Simulation summary

compound	space group	method	remark	excess enthalpy over a mechanical mixture of I-4 CuTlSn2P4 and I-4 AgTlSn2P4 [meV atom⁻¹]
CuAgTl2Sn4P8	C2	LAK	doubtful: it includes the strain energy of another functional's geometry	4.927